Q: What does PET-OMat-S (machine-learned potential) give for Ta2NbC3 (C2/m) (+2.4% uniaxial strain along [001])?
A: The volume is 11.4 Å³ per atom.